DFT results

Crystal, System, Functional, Remark, BE(Zn 2p3/2) relative to E_vac of the surface prior to adsorption (single-line experimental calibration) [eV]
fluorinated ZnO(10-10) (wurtzite) with F at 11.9 per nm², "surface Zn atom (bonded to 2 F and O, and to F of the adsorbate; 1.1 Å below the adsorbate-free surface's top heavy atom) beside reacted WF6 (split into F5W (on O and Zn) and F (on Zn)), surface coverage 0.75 nm⁻²", HSE06 ΔSCF on r²SCAN+rVV10 geometries, "its lab check passed, but had no case like this; the surface is metastable, as it has a lower form; its calibration, in a metal, may not carry over; other products may be lower", 1028.57